MoO2Cl + SiCl4 abstraction channel of the gas-phase MoO2Cl2 + SiCl3 reaction
functional: transition-state theory with Eckart tunneling on PW6B95-D3(BJ)//ωB97X-D3(BJ)
remark: not checked against measurements; overstated, as the saddle lies below the reactants
log₁₀ of the second-order rate constant (cm³ molecule⁻¹ s⁻¹) in the infinite-pressure limit at 100 °C: -14.4
log₁₀ of the second-order rate constant (cm³ molecule⁻¹ s⁻¹) in the infinite-pressure limit at 200 °C: -14.7
log₁₀ of the second-order rate constant (cm³ molecule⁻¹ s⁻¹) in the infinite-pressure limit at 300 °C: -14.8
log₁₀ of the second-order rate constant (cm³ molecule⁻¹ s⁻¹) in the infinite-pressure limit at 400 °C: -14.8

slab model of the orthorhombic Pca21 Hf0.5Zr0.5O2 (101) surface (free-standing, 8 cation layers), polar axis c, Hf and Zr in alternate planes, 1×2 cell, with 1 × (OH⁻ added on the positive face and H⁺ added on the negative face) per 74 Å² cell
functional: r²SCAN on r²SCAN+rVV10 geometries
remark: not checked against measurements; sensitive to the arrangement of H
vacuum level difference between the polar faces (positive minus negative): -0.70 eV

a-InGaZnO4 at a low density of 5.24 g/cm³, In atom (with a share of the trapped electrons; neighbours O at 2.12, 2.20, 2.30 and 2.44 Å; nearest metal Zn at 2.60 Å; 1.69 Å from the defect) at an O vacancy (charge 0; the missing O was bonded to 1 In, 1 Ga and 1 Zn; nearest metals Zn at 1.7 Å, In at 1.7 Å, Ga at 2.8 Å, In at 3.1 Å and Ga at 3.3 Å)
functional: HSE06 on r²SCAN geometries
remark: such values missed their lab check, which had only other elements; a learned potential made the glass; the sign means little, as η is near 1
indium-115 quadrupolar coupling C_Q: 302 MHz
quadrupolar asymmetry parameter ηQ: 0.94

polar Pca2₁ phase of HfO2 with 12.5 cat.% Gd and compensating vacancies on 3.12% of O sites, (111) film at -2% biaxial strain, one quasi-random Hf28Gd4O62 cell, single domain, axis 1 the long one and 3 along the polarization as counted from fluorite
functional: r²SCAN+rVV10
remark: not checked against measurements
elastic tensor component C44: 84 GPa
elastic tensor component C55: 79 GPa
elastic tensor component C66: 110 GPa

isolated Se⁰–Xe⁰ atom pair, lowest electronic state found, relative to the separate atoms
functional: scalar-relativistic Hartree-Fock
remark: not checked against measurements
pair potential V(r) at r = 0.3 Å: 10750.3 eV
pair potential V(r) at r = 0.35 Å: 7331.4 eV
pair potential V(r) at r = 0.4 Å: 5104.1 eV
pair potential V(r) at r = 0.45 Å: 3605.4 eV
pair potential V(r) at r = 0.5 Å: 2635.2 eV
pair potential V(r) at r = 0.6 Å: 1515.5 eV

gaseous VCl2I, name: dichloroiodovanadium
functional: ωB97M-V//ωB97X-D3(BJ)
remark: not checked against measurements
adiabatic ionization energy: 9.24 eV

Ni_Mo in free-standing monolayer 2H-MoSe2
functional: hybrid DFT (HSE06)
remark: the spin is unsure; such sites, shapes and spins missed their lab check
net magnetic moment from spin at q = +1: 3 Bohr magnetons
net magnetic moment from spin at q = -1: 5 Bohr magnetons

amorphous In-Zn-O with In:Zn = 1:2, O atom (bonded to 2 In and 2 Zn; 2.79 Å from the defect) at interstitial H (charge +1; as a hydroxyl; nearest metals Zn at 2.3 Å, In at 2.6 Å, In at 2.8 Å, In at 2.9 Å and Zn at 3.2 Å)
functional: DFT (r2SCAN)
remark: such values missed their lab check; a learned potential made the glass
¹⁷O quadrupolar coupling constant C_Q: 2.55 MHz
quadrupolar asymmetry parameter ηQ: 0.48